Q: What does HSE06+SOC give for holes in Ti₃O₃N₂ in Cmcm, orthorhombic?
A: The S at carrier concentration 1e+18 cm⁻³ and T = 300 K is 475 μV/K, the S at carrier concentration 1e+19 cm⁻³ and T = 300 K is 280 μV/K, the S at carrier concentration 1e+20 cm⁻³ and T = 300 K is 110 μV/K and the S at carrier concentration 1e+21 cm⁻³ and T = 300 K is 37 μV/K.

Task: estimate the r2SCAN result for Na₂HgO₂ in I4/mmm, tetragonal.
Answer: formation energy -1.21 eV per atom

Q: What does r2SCAN give for half-Heusler TiIrAs?
A: The highest LO frequency of the IR-active modes is 290 1/cm.

Task: estimate the r²SCAN+SOC result for holes in YCuSnSeS2 in Cmcm (remark: The undoped crystal's own electrons and holes change the coefficient by 10 μV/K or more up to 10¹⁸ per cm³ at 900 K, and the second set's often at heavier doping and lower temperature too. Those values hang on the gap, and on giving electrons and holes the same relaxation time. r2SCAN usually makes a gap too narrow. HSE06 gives these bands a gap of 1.69 eV).
Answer: S at carrier concentration 1e+18 cm⁻³ and T = 900 K 622 μV/K, S at carrier concentration 1e+19 cm⁻³ and T = 900 K 545 μV/K, S at carrier concentration 1e+20 cm⁻³ and T = 900 K 349 μV/K and S at carrier concentration 1e+21 cm⁻³ and T = 900 K 154 μV/K

Task: estimate the HSE06+SOC result for electrons in Ba₃SrNb₂O₉ in P6₃/mmc, hexagonal.
Answer: S at carrier concentration 1e+18 cm⁻³ and T = 600 K -740 μV/K, S at carrier concentration 1e+19 cm⁻³ and T = 600 K -542 μV/K, S at carrier concentration 1e+20 cm⁻³ and T = 600 K -346 μV/K and S at carrier concentration 1e+21 cm⁻³ and T = 600 K -157 μV/K

Q: What does r2SCAN give for clathrate-I silicon (temperature: 300 K)?
A: The ω at 50% κ_ph accumulation is 69 1/cm and the ω at 90% κ_ph accumulation is 124 1/cm.

Task: estimate the PBEsol result for CrB-type manganese monoboride.
Answer: current-weighted electron mean free path at 300 K 5.2 nm and current spin polarization (majority spin positive) -2 %

Q: What does r²SCAN+rVV10 give for Na₃Y₂ScSe₆ in C2/m, monoclinic?
A: The √⟨u_a²⟩ of Sc at 298 K is 0.090 Å, the root mean square displacement (RMSD) of Sc along the crystallographic b axis at 298 K is 0.090 Å, the √⟨u_c²⟩ of Sc at 298 K is 0.103 Å, the √⟨u_a²⟩ of Se at 298 K is 0.091 Å, the root mean square displacement (RMSD) of Se along the crystallographic b axis at 298 K is 0.091 Å and the √⟨u_c²⟩ of Se at 298 K is 0.095 Å.

Task: estimate the r2SCAN result for LaScMoO₆ in P312, trigonal.
Answer: highest linear electro-optical (Pockels) coefficient 4.05 pm/V, (n³r)_max 44.0 pm/V and largest electro-optic n³r normalised to the permittivity along the field 1.26 pm/V

Q: What does r2SCAN give for NaSrP₃O₉ in P1̄, triclinic (temperature: 300 K)?
A: The 3rd-order/2nd-order force ratio in percent for thermal displacements with classical statistics is 13, the Γ_4ph as a percentage of Γ_total for heat-carrying phonons is 21 and the wave-like tunneling share of κ_L in percent is 24.

Task: estimate the r2SCAN result for Nd₂Ta₂O₇Cl₂ in C2/m, monoclinic (remark: without LO-TO splitting).
Answer: highest phonon wavenumber at q = 0 (without LO–TO splitting) 856 1/cm

Q: What does r2SCAN give for ZnAl2O4 spinel in Fd-3m?
A: The mean force-constant self-term for Zn is 204 N/m, the mean force-constant self-term for Al is 335 N/m and the mean force-constant self-term for O is 282 N/m.

Task: estimate the r2SCAN result for Sr₃CaSn₄O₁₂ in Pm, monoclinic (remark: signs depend on the cell's orientation).
Answer: d31 coefficient 0.2 pC/N, d32 coefficient -0.4 pC/N, d33 coefficient 0.3 pC/N and d35 coefficient -0.2 pC/N

Task: estimate the r²SCAN+SOC result for electrons in Zn2Sn2AsP3 in C2.
Answer: S at carrier concentration 1e+18 cm⁻³ and T = 900 K -479 μV/K, S at carrier concentration 1e+19 cm⁻³ and T = 900 K -316 μV/K and S at carrier concentration 1e+20 cm⁻³ and T = 900 K -219 μV/K

Task: estimate the r²SCAN+rVV10 and r²SCAN result for sulvanite-type copper vanadium telluride.
Answer: Raman shift of the strongest line 166 1/cm, area percentage of the strongest Raman peak 69, scattering efficiency of the most intense Raman band 27000 ×10⁻⁹ per cm per sr, Raman scattering efficiency dS/dΩ summed over all modes 39000 ×10⁻⁹ per cm per sr and mean ε_∞ 10.67

Q: What does r2SCAN give for silver ferricyanide (Ag₃Fe(CN)₆) in P3̄1m, trigonal?
A: The phonon free energy at 50 K is 94 meV per atom, the phonon free energy at 100 K is 90 meV per atom, the phonon free energy at 200 K is 75 meV per atom, the phonon free energy at 298 K is 52 meV per atom, the phonon free energy at 600 K is -53 meV per atom and the phonon free energy at 1000 K is -244 meV per atom.